{"compound": "LuScTe2BrCl", "space_group": "Pmm2, no. 25", "method": "r2SCAN+D3(BJ)", "ΔEf [eV atom⁻¹]": -1.86}
{"compound": "ZrCu4Al", "space_group": "F-43m, no. 216", "method": "PET-MAD-S 1.6 (machine-learned potential)", "ΔEf [eV atom⁻¹]": -0.22}
{"compound": "SnPtS3Se", "space_group": "Cm, no. 8", "method": "r2SCAN meta-GGA", "remark": "doubtful: it includes the strain energy of another functional's geometry", "ΔEf [eV atom⁻¹]": -0.48}
{"compound": "Be2Ge2P3Bi", "space_group": "C2, no. 5", "method": "r2SCAN+rVV10+SOC", "ΔEf [eV atom⁻¹]": -0.13}
{"compound": "Pb2Mn2S3Te", "space_group": "Pm, no. 6", "method": "DFT (PBEsol)", "ΔEf [eV atom⁻¹]": -0.36}
{"compound": "TiZrSn2As2", "space_group": "P4mm", "method": "DFT (PBEsol)", "ΔEf [eV atom⁻¹]": -0.45}
{"compound": "Cd2ZrN2", "space_group": "P-3m1, no. 164", "method": "SG4", "ΔEf [eV atom⁻¹]": -0.55}
{"compound": "dinickel silicide (Ni2Si)", "space_group": "P4/nmm, no. 129", "experiment": "Ni2Si (δ, orthorhombic, Pnma): formation enthalpy -33.6 kcal/mol", "method": "PET-OMat-S (machine-learned potential)", "ΔEf [eV atom⁻¹]": -0.48}
{"compound": "La2YC3O9F3", "space_group": "Amm2, no. 38", "method": "DFT-LDA", "remark": "doubtful: it includes the strain energy of another functional's geometry", "ΔEf [eV atom⁻¹]": -3.00}
{"compound": "MgZn4S4Te", "space_group": "R3m, no. 160", "method": "MACE-MPA-0 (machine-learned potential)", "ΔEf [eV atom⁻¹]": -0.83}
{"compound": "AgAl3", "space_group": "P4/nmm, no. 129", "method": "PET-OMat-S (machine-learned potential)", "ΔEf [eV atom⁻¹]": -0.01}
{"compound": "InGa2Sb3", "space_group": "Cmc21", "method": "PET-MAD-S 1.6 (machine-learned potential)", "ΔEf [eV atom⁻¹]": -0.21}
{"compound": "Li2CdGeS2Se2", "space_group": "C2", "method": "DFT-LDA", "ΔEf [eV atom⁻¹]": -0.83}
{"compound": "Cs6H4IBr", "space_group": "C2/m, no. 12", "method": "MS-B86bl", "remark": "doubtful: it includes the strain energy of another functional's geometry", "ΔEf [eV atom⁻¹]": -0.65}
{"compound": "LaZrZn6", "space_group": "P-6m2", "method": "r2SCAN+D3(BJ)-ATM", "ΔEf [eV atom⁻¹]": -0.24}
{"compound": "Sn4Se3S5", "space_group": "Cm, no. 8", "method": "rVV10", "ΔEf [eV atom⁻¹]": -0.42}
{"compound": "BaNi2Cd", "space_group": "R-3m, no. 166", "method": "PET-OMat-S (machine-learned potential)", "ΔEf [eV atom⁻¹]": -0.05}
{"compound": "AlB3SbAs3", "space_group": "Pm, no. 6", "method": "rMS-RPBEl", "ΔEf [eV atom⁻¹]": 0.06}
{"compound": "YLiO2", "space_group": "R-3m, no. 166", "method": "RPA@r2SCAN", "ΔEf [eV atom⁻¹]": -3.11}
{"compound": "CoZn", "space_group": "Pm-3m, no. 221", "method": "DFT (PBEsol)", "ΔEf [eV atom⁻¹]": 0.05}
{"compound": "Pb5Si3", "space_group": "P-43m, no. 215", "method": "optB86b-vdW", "ΔEf [eV atom⁻¹]": 0.51}
{"compound": "MgLu2GeO6", "space_group": "R3, no. 146", "method": "r2SCAN meta-GGA", "ΔEf [eV atom⁻¹]": -3.06}
{"compound": "KGaGeS4", "space_group": "I-4, no. 82", "method": "DFT (PBEsol)", "ΔEf [eV atom⁻¹]": -0.75}
{"compound": "RbBaAs", "space_group": "P63/mmc", "method": "DFT (PBEsol)", "ΔEf [eV atom⁻¹]": -0.77}
{"compound": "SrCa3O4", "space_group": "Pm-3m, no. 221", "method": "r2SCAN meta-GGA", "ΔEf [eV atom⁻¹]": -3.11}
{"compound": "wulfenite (PbMoO4)", "space_group": "I41/a", "experiment": "formation enthalpy -1051.9 kJ/mol (wulfenite, 298.15 K)", "method": "DFT-LDA", "ΔEf [eV atom⁻¹]": -1.96}
{"compound": "tetragonal perovskite barium metaplumbate", "method": "HSE06 hybrid DFT", "ΔEf [eV atom⁻¹]": -1.69}
{"compound": "Zr3Ti6CN2", "space_group": "C2/m, no. 12", "method": "DFT-LDA", "ΔEf [eV atom⁻¹]": -0.98}
{"compound": "Tl2SiSe3", "space_group": "P-1, no. 2", "method": "r2SCAN+rVV10", "ΔEf [eV atom⁻¹]": -0.55}
{"compound": "GdPdSb", "space_group": "F-43m, no. 216", "method": "DFT (PBEsol)", "ΔEf [eV atom⁻¹]": -1.13}
{"compound": "Sn7Ge4Si", "space_group": "P3m1, no. 156", "method": "MACE-MPA-0 (machine-learned potential)", "ΔEf [eV atom⁻¹]": 0.08}
{"compound": "Nb2Ti2GeSi", "space_group": "P4mm, no. 99", "method": "HSE06 hybrid DFT", "ΔEf [eV atom⁻¹]": -0.64}